Calculated properties

Task: estimate the DFT-r2SCAN result for a Ga atom (with a share of the trapped electrons; neighbours O at 1.91, 1.91 and 1.92 Å; nearest metal Zn at 2.48 Å; 1.78 Å from the defect) at an O vacancy holding one H (charge -1; as H on metal; the missing O was bonded to 2 Ga and 2 Zn; nearest metals Zn at 1.6 Å, Ga at 1.8 Å, Ga at 2.1 Å, Zn at 2.2 Å and Ga at 3.2 Å) in a-Ga-Zn-O (cation ratio Ga:Zn = 5:1) (remark: not checked against measurements; a learned potential made the glass; metals trap two of the electrons; without the cell's charged background, about 0.2 eV higher per unit of positive charge; with the core hole its sign may differ).
Answer: Ga 1s binding energy shift without final-state effects, relative to the Ga average in the defect-free film -0.50 eV and initial-state Ga 1s core-level shift (CLS) from the same atom's binding energy in the pristine structure -0.69 eV

Q: What does DFT-r2SCAN give for a Ga atom (bonded to 3 O and 1 H; to 4 O without the defect; 1.77 Å from the defect) at an O vacancy holding one H (charge +1; as H on metal; the missing O was bonded to 3 Ga; nearest metals Ga at 1.8 Å, Ga at 2.0 Å, Ga at 2.5 Å, Ga at 3.4 Å and In at 3.6 Å) in amorphous oxide with a metal composition of In:Ga:Zn = 1:4:1 (remark: not checked against measurements; a learned potential made the glass; without the cell's charged background, about 0.2 eV higher per unit of positive charge; with the core hole its sign may differ)?
A: The Ga 1s binding energy shift without final-state effects, relative to the Ga average in the defect-free film is 0.56 eV and the initial-state Ga 1s core-level shift (CLS) from the same atom's binding energy in the pristine structure is 0.68 eV.